Relaxed structures from a DFT study of one Ar atom in amorphous ZrSiO4

They can include metastable forms, forms that only their symmetry keeps from distorting, and reference structures, such as a clean host or a free molecule. Many lattices were held, and may come from another functional. Learned potentials proposed many of the starting structures, and made any amorphous part.

A cell of the film with one added Ar (1 Ar, 72 O, 18 Si and 18 Zr atoms), relaxed in r2SCAN+rVV10:
109
Lattice="11.8023 -0.2052 0.0199 -0.2022 11.2894 0.054 0.0179 0.0554 11.0866" pbc="T T T"
O 4.118 4.388 0.031
Zr 11.551 2.82 0.082
Zr 5.998 5.498 0.106
O 1.479 6.16 0.303
O 3.744 9.288 0.395
O 9.841 6.584 0.5
Si 11.146 9.501 0.552
O 0.077 11.151 0.71
Zr 8.079 8.162 0.809
O 9.944 2.055 0.889
O 9.575 9.509 0.912
Si 8.378 1.679 1.118
O 1.4 2.139 1.105
O 0.274 8.621 1.258
O 7.296 6.281 1.476
Si 4.027 4.128 1.622
Si 1.246 0.64 1.685
O 0.292 4.314 1.745
O 7.683 3.013 1.795
Si 1.256 5.704 1.869
O 4.495 2.639 1.965
O 2.686 0.001 2.09
O 5.154 5.186 2.087
Si 9.981 6.132 2.059
O 8.17 0.475 2.176
O 2.577 4.548 2.211
O 6.881 8.594 2.404
Zr 3.667 9.365 2.355
O 11.552 6.224 2.517
O 9.378 4.788 2.655
O 2.043 6.918 2.714
O 9.345 7.487 2.749
O 5.051 10.729 2.8
O 0.44 1.043 3.095
Zr 4.126 1.203 3.227
Si 8.225 3.754 3.153
Zr 1.173 3.189 3.339
Zr 6.199 6.59 3.306
O 4.507 7.796 3.359
Zr 0.356 8.259 3.405
Zr 7.16 10.41 3.382
O 11.22 9.781 3.683
O 7 4.531 3.854
O 2.257 9.202 3.881
O 2.689 2.17 4.048
O 8.852 2.71 4.223
Si 8.9 7.911 4.324
O 8.627 9.477 4.319
Si 11.666 -0.113 4.386
O 11.438 3.071 4.53
Zr 3.03 6.831 4.611
O 5.567 2.001 4.729
O 1.855 4.829 4.657
O 7.578 7.069 4.676
O 4.794 5.683 4.777
O 10.413 0.714 4.98
O 4.142 -0.018 5.15
O 0.963 7.359 5.101
O 10.261 7.463 5.073
Si 10.144 2.329 5.161
O 6.605 11.016 5.207
Zr 5.673 3.998 5.466
O 0.84 11.144 5.498
Si 5.587 0.606 5.641
Zr 2.418 10.034 5.957
Si 1.469 4.81 6.239
O 3.419 8.161 6.178
O 9.993 2.797 6.682
O -0.004 5.294 6.695
O 2.525 6.021 6.737
Zr 11.387 7.34 6.749
O 4.301 3.58 6.808
O 7.033 4.229 6.819
O 1.741 3.36 6.948
O 5.606 0.867 7.243
O 1.326 8.644 7.278
O 10.414 8.997 7.445
Si 2.542 7.523 7.571
O 3.256 10.578 7.707
Si 3.133 3.219 7.846
O 7.558 6.543 7.852
Zr 10.669 3.958 8.193
Si 7.445 4.92 8.21
Si 4.37 0.442 8.274
Ar 0.727 0.271 8.413
O 10.646 6.448 8.443
O 3.469 1.775 8.533
O 6.562 9.101 8.456
O 3.77 7.619 8.706
O 8.834 4.338 8.756
Si 7.459 7.806 8.818
O 1.49 6.87 8.91
Si 9.938 9.406 8.907
O 2.868 4.338 8.966
O 9.08 10.758 9.089
O 11.368 2.443 9.285
O 6.36 4.754 9.405
O 8.878 8.255 9.485
O 5.013 11.069 9.558
Zr 7.173 11.099 9.67
Zr 3.012 5.971 10.021
O 11.166 9.09 10.019
Zr 4.967 8.79 10.059
Zr 11.527 6.643 10.168
O 11.303 4.699 10.262
O 6.774 7.333 10.253
O 7.686 1.348 10.793
O 4.533 6.936 11.013
O 6.822 9.742 11.025

A cell of the film with one added Ar (1 Ar, 72 O, 18 Si and 18 Zr atoms), relaxed in r2SCAN+rVV10:
109
Lattice="11.8023 -0.2052 0.0199 -0.2022 11.2894 0.054 0.0179 0.0554 11.0866" pbc="T T T"
Zr 11.608 2.779 0.063
Zr 6.067 5.476 0.11
O 1.523 6.191 0.307
O 3.783 9.259 0.401
O 9.91 6.538 0.523
Si 11.201 9.488 0.572
O 0.11 11.15 0.718
Zr 8.124 8.137 0.841
O 9.988 2.042 0.887
O 9.628 9.477 0.921
O 1.444 2.125 1.135
Si 8.431 1.659 1.162
O 0.328 8.624 1.299
O 7.349 6.26 1.498
Si 4.079 4.125 1.601
Si 1.286 0.618 1.699
O 0.348 4.319 1.696
O 7.73 2.998 1.822
O 4.534 2.629 1.924
Si 1.301 5.71 1.865
O 2.733 -0.02 2.07
O 5.198 5.178 2.086
Si 10.034 6.11 2.088
O 8.238 0.464 2.236
O 2.628 4.549 2.184
O 6.936 8.571 2.442
Zr 3.696 9.349 2.362
O 11.603 6.202 2.552
O 9.406 4.785 2.699
O 2.092 6.915 2.721
O 9.4 7.478 2.763
O 5.095 10.717 2.778
O 0.506 1.013 3.117
Zr 4.163 1.193 3.182
Si 8.244 3.753 3.181
Zr 1.244 3.183 3.29
Zr 6.239 6.571 3.325
O 4.553 7.798 3.38
Zr 0.386 8.255 3.423
Zr 7.181 10.396 3.414
O 11.231 9.773 3.696
O 7.003 4.512 3.87
O 2.268 9.203 3.876
O 2.745 2.167 4.031
O 8.856 2.723 4.271
Si 8.938 7.897 4.338
Si 11.684 -0.124 4.397
O 11.456 3.103 4.387
O 8.641 9.46 4.365
O 1.917 4.82 4.649
Zr 3.074 6.84 4.619
O 5.562 1.976 4.71
O 7.634 7.029 4.685
O 4.825 5.673 4.79
O 10.435 0.739 4.945
Si 10.219 2.359 5.1
O 1.011 7.36 5.117
O 10.307 7.467 5.084
O 3.902 11.225 5.143
O 6.563 10.982 5.229
Zr 5.667 3.974 5.485
Si 5.524 0.576 5.615
O 0.805 11.131 5.562
Zr 2.4 10.03 5.972
Si 1.533 4.82 6.227
O 3.45 8.177 6.19
O 10.208 2.851 6.616
O 0.067 5.327 6.681
O 2.594 6.018 6.737
O 4.308 3.559 6.846
O 7.044 4.235 6.818
Zr 11.426 7.338 6.761
O 1.752 3.372 6.961
O 5.43 0.884 7.184
O 1.35 8.624 7.296
Ar 8.124 1.397 7.543
O 10.457 9.004 7.485
Si 2.585 7.52 7.577
O 3.131 10.614 7.746
Si 3.131 3.208 7.883
O 7.651 6.523 7.867
Zr 10.813 3.939 8.181
Si 7.541 4.895 8.2
Si 4.312 0.435 8.297
O 10.7 6.427 8.449
O 6.659 9.081 8.489
O 3.432 1.777 8.612
O 8.945 4.279 8.666
O 3.815 7.618 8.711
Si 7.545 7.777 8.844
O 1.537 6.859 8.914
O 2.865 4.342 8.988
Si 10.01 9.377 8.963
O 9.163 10.711 9.243
O 11.481 2.374 9.266
O 6.505 4.713 9.437
O 8.962 8.207 9.532
O 5.049 11.035 9.509
Zr 7.231 11.06 9.733
Zr 3.057 5.978 10.03
O 11.266 9.08 10.039
Zr 5.026 8.769 10.078
O 11.388 4.659 10.234
Zr 11.573 6.617 10.173
O 6.843 7.299 10.266
O 7.709 1.305 10.86
O 4.598 6.919 11.012
O 4.206 4.439 11.097
O 6.828 9.69 11.076

A cell of the film (72 O, 18 Si and 18 Zr atoms), relaxed in r2SCAN+rVV10:
108
Lattice="11.8023 -0.2052 0.0199 -0.2022 11.2894 0.054 0.0179 0.0554 11.0866" pbc="T T T"
O 4.197 4.323 0.083
Zr 6.094 5.521 0.169
O 1.476 5.719 0.287
O 9.589 6.898 0.289
Zr 11.499 3.058 0.44
O 10.611 4.886 0.404
O 3.764 9.187 0.578
O 10.028 1.857 0.846
Zr 8.162 8.315 0.836
O 9.691 9.624 0.768
O 0.366 10.887 0.802
Si 8.431 1.587 1.118
O 1.351 2.129 1.219
O 7.318 6.328 1.537
Si 1.344 0.586 1.736
Si 4.108 4.103 1.675
Si 10.008 6.023 1.664
O 7.862 2.991 1.777
Si 1.299 5.602 1.931
O 11.62 6.444 2.047
O 4.637 2.645 2.07
O 5.189 5.209 2.129
O 2.833 0.054 2.164
O 8.191 0.43 2.221
O 0.304 4.296 2.221
O 2.643 4.449 2.263
O 6.931 8.625 2.487
Zr 3.753 9.391 2.499
O 9.471 7.453 2.62
O 9.419 4.9 2.696
O 2.013 6.806 2.816
O 5.178 10.729 2.912
Si 8.352 3.769 3.141
O 0.556 0.931 3.171
Zr 4.297 1.184 3.304
Zr 6.267 6.578 3.335
Zr 1.345 3.068 3.536
O 4.551 7.773 3.466
Zr 7.26 10.378 3.522
Zr 0.304 8.063 3.551
O 11.305 9.66 3.568
O 7.049 4.427 3.841
O 2.243 9.118 3.903
O 2.883 2.102 4.227
O 9.034 2.745 4.208
Si 9.022 7.797 4.187
O 8.756 9.369 4.315
Si 11.463 11.024 4.41
O 7.731 6.951 4.633
O 1.942 4.783 4.739
Zr 3.107 6.811 4.699
O 5.74 1.825 4.824
O 11.634 2.839 4.767
O 4.846 5.635 4.827
O 10.363 0.561 4.867
O 10.393 7.368 4.977
Si 10.222 2.171 5.172
O 0.996 7.354 5.228
O 3.977 11.14 5.286
Zr 5.733 3.921 5.433
O 6.644 10.81 5.391
O 0.724 10.979 5.577
Si 5.629 0.444 5.761
Zr 2.382 9.979 6.011
Si 1.49 4.827 6.293
O 3.397 8.153 6.284
O 4.259 3.301 6.576
O -0.034 5.299 6.586
O 10.022 2.549 6.728
O 2.546 6.019 6.77
Zr 11.341 7.385 6.845
O 6.95 4.32 6.868
O 1.729 3.451 7.142
O 10.36 9.087 7.277
O 5.566 0.71 7.379
O 1.279 8.57 7.426
Si 2.511 7.469 7.688
Si 3.241 3.218 7.801
O 3.01 10.665 7.768
O 7.626 6.622 7.908
Zr 10.668 3.964 7.98
Si 7.478 5.003 8.227
Si 4.227 0.418 8.356
O 8.575 10.985 8.411
O 10.702 6.332 8.505
O 6.386 9.07 8.491
Si 9.713 9.842 8.55
O 3.452 1.82 8.612
O 8.892 4.35 8.623
O 3.437 4.464 8.779
O 3.715 7.652 8.819
Si 7.47 7.915 8.846
O 1.519 6.641 8.959
O 8.878 8.597 9.308
O 6.504 4.781 9.489
O 11.696 3.412 9.574
O 10.847 10.382 9.592
Zr 6.955 11.172 9.575
O 4.807 11.019 9.664
Zr 3.109 5.872 10.043
Zr 4.98 8.757 10.174
Zr 11.531 6.507 10.305
O 6.886 7.393 10.312
O 7.711 1.298 10.795
O 0.074 8.564 10.848
O 4.595 6.888 11.036
O 6.79 9.813 10.996
Si 11.131 9.79 11.09
